Computed values

According to HSE06, RePtS3Se [P3m1] (keeping the TaPtS3Se lattice) has a theoretical band gap of 0.00 eV.

According to HSE06, Ti4RuRh [P4/mmm] (keeping the Zr4RuRh lattice) has a theoretical band gap of 0.00 eV.

At the HSE06 level, CdYCu4 [F-43m] shows a theoretical band gap of 0.00 eV.

According to HSE06, LaY3Hf4O14 [R-3m] (-0.5% biaxial strain in the (0001) plane) has a theoretical band gap of 5.22 eV.